formula  symmetry  system  functional  remark  result
cubic NiScAs  F$\bar{4}$3m  (001) plane strained biaxially by -1%  AM05  -  V/N 15.8 Å^3/atom
tetragonal AlSr$_{2}$O$_{4}$  I4/mmm  -  DFT-PBEsol  -  arithmetic mean of the Voigt and Reuss shear moduli 60.33 GPa; Hill Young's modulus E$_{H}$ 155.4 GPa; C$_{11}$ 203.6 GPa; C$_{12}$ 60.13 GPa; C$_{13}$ 90.63 GPa; C$_{33}$ 216.1 GPa
monoclinic PdTlRbF$_{3}$Br  Pm  +2% biaxial (001) strain at constant perpendicular cell length  DFT-HSE06  -  calculated minimum direct band gap 3.018 eV
Mg4HgZnTe6  P3m1  -  DFT-HSE06  -  density 4.697 g/cm³; average nearest-neighbour interatomic distance 2.769 Å; unit-cell parameter a 4.544 Å; avg. NN distance at the Mg site (4 neighbors) 2.791 Å
tetragonal CoNbSi  P4/nmm  -  DFT (LDA)  -  formation enthalpy -0.78 eV atom⁻¹
Mo6PtAl  Pm-3  -  PET-OMAD-S (machine-learned potential)  -  arithmetic mean of the Voigt and Reuss shear moduli 128.5 GPa; Hill Young's modulus E$_{H}$ 328.6 GPa; C$_{11}$ 475.1 GPa; C$_{12}$ 134.5 GPa; C$_{44}$ 106.2 GPa; Poisson's ratio ν$_{H}$ in the Hill approximation 0.279
SrGa  C2/m  -  WC  -  V/N 32.7 Å^3/atom
monoclinic PdCaO$_{3}$  C2/m  -  r2SCAN+D3(BJ)-ATM  without LO-TO splitting  top zone-centre optical mode 645 cm⁻¹